Al2As3GaInSb (space group Cm), (010) slab, 6.2 Å slab
functional: DFT-PBEsol
surface energy γ: 0.68 J m⁻²

Si4TiZr (space group Amm2), (010) slab, 5.4 Å slab
functional: DFT-PBE
surface energy γ: 1.99 J m⁻²

CoGeNiSi (space group Pmc21), (010) slab, 17.3 Å slab
functional: DFT-PBEsol
surface energy γ: 2.40 J m⁻²

HfTaCrN3 (space group Imm2), (010) surface, 8.7 Å film
functional: AM05
remark: doubtful: it includes the strain energy of another functional's geometry
surface energy γ: 1.24 J m⁻²

MoSi6TaW (space group Fmm2), (100) slab, 6.8 Å slab
functional: PET-MAD-S 1.6 (machine-learned potential)
surface energy γ: 2.21 J m⁻²

SrHBr (space group P4/nmm), (100) surface, 12.5 Å film
functional: PW91
remark: doubtful: it includes the strain energy of another functional's geometry
surface energy γ: 0.42 J m⁻²

delafossite CoO2Pd, (11-20) slab, 8.4 Å slab
functional: PET-OMat-S (machine-learned potential)
surface energy γ: 1.24 J m⁻²

InNbNi2 (space group P4/mmm), (110) slab, 8.9 Å slab
functional: PET-OMat-S (machine-learned potential)
surface energy γ: 1.29 J m⁻²

CIn2S (space group R3m), (11-20) slab, 3.8 Å slab
functional: DFT-PBE
surface energy γ: 0.61 J m⁻²

Ga2NP (space group P3m1), (11-20) slab, 7.1 Å slab
functional: DFT-PBEsol
remark: doubtful: it includes the strain energy of another functional's geometry
surface energy γ: 0.43 J m⁻²

α-MnTe, (11-20) slab, 8.4 Å slab
functional: DFT (LDA)
remark: not the ground state; doubtful: it includes the strain energy of another functional's geometry
surface energy γ: 0.78 J m⁻²

Al2S3 (space group R-3c), (0001) slab, 10.9 Å slab
functional: DFT-PBE
remark: doubtful: it includes the strain energy of another functional's geometry
surface energy γ: 0.15 J m⁻²

AlSb (space group F-43m), (110) surface, 8.7 Å film
functional: PBEsol+D3
remark: doubtful: it includes the strain energy of another functional's geometry
surface energy γ: 0.73 J m⁻²

hcp Hf (space group P63/mmc), (10-10) slab, 5.5 Å slab
functional: DFT-PBE
remark: doubtful: it includes the strain energy of another functional's geometry
surface energy γ: 1.90 J m⁻²

InS (space group Pnnm), (010) slab, 10.7 Å slab
functional: PBE+D3
remark: doubtful: it includes the strain energy of another functional's geometry
surface energy γ: 0.90 J m⁻²

MgS2 (space group R-3m), (11-20) slab, 4.0 Å slab
functional: DFT-PBE
surface energy γ: 0.43 J m⁻²

Pd2SeTe (space group P-6m2), (11-20) slab, 6.1 Å slab
functional: SevenNet-l3i5 (machine-learned potential)
surface energy γ: 0.33 J m⁻²

InNiTh (space group P-62m), (10-10) slab, 6.3 Å slab
functional: DFT-r2SCAN
surface energy γ: 1.52 J m⁻²

HfO4Si (space group Pmn21), (100) slab, 4.5 Å slab
functional: DFT-r2SCAN
remark: doubtful: it includes the strain energy of another functional's geometry
surface energy γ: 1.60 J m⁻²

marcasite-type RuSb2 (space group Pnnm), (100) surface, 12.0 Å film
functional: DFT-PBE
surface energy γ: 1.60 J m⁻²

Sb2SiZn (space group R3m), (11-20) slab, 6.4 Å slab
functional: DFT-PBEsol
surface energy γ: 0.44 J m⁻²

AlNbNi2 (space group Fm-3m), (110) slab, 6.3 Å slab
functional: DFT-PBEsol
surface energy γ: 2.20 J m⁻²

CdMgSSe (space group P3m1), (11-20) slab, 10.4 Å slab
functional: MS2
remark: doubtful: it includes the strain energy of another functional's geometry
surface energy γ: 0.40 J m⁻²

GaInO3 (space group R-3), (0001) surface, 18.8 Å film
functional: DFT-PBEsol
surface energy γ: 1.18 J m⁻²